DFT results

Task: estimate the DFT-LDA result for the B33 NiZr (010) surface (10.0 Å film) (remark: doubtful: it includes the strain energy of another functional's geometry).
Answer: surface energy 1.86 J/m2